formula & space group & functional & interband ε2 (3 eV) & interband ε2 (5 eV) \\
\hline
Ni$_2$PaH$_6$ & P6/mmm, No. 191 & r2SCAN meta-GGA & 7.4 & 4.5 \\
Zn$_2$PdRhMg$_2$Li$_2$ & P$\bar{4}$m2, No. 115 & r2SCAN meta-GGA & 6.7 & 3.6 \\
RuNbGe & P$\bar{6}$2m, No. 189 & r2SCAN meta-GGA & 20 & 10 \\
Rh$_3$Mg$_2$Ce & P$\bar{3}$m1, No. 164 & r2SCAN meta-GGA & 17 & 6.2 \\
Zn$_4$Au$_5$Mn & P4/mmm, No. 123 & r2SCAN meta-GGA & 10 & 4.4 \\
SrAu2Si2 & P4/nmm & r2SCAN meta-GGA & 8.9 & 6.3 \\
BiSnPt$_2$Sr & P2$_1$/m, No. 11 & r²SCAN+rVV10 & 8.6 & 7.6 \\
InPt$_2$Tb & P6$_3$/mmc, No. 194 & r2SCAN meta-GGA & 10 & 8.0 \\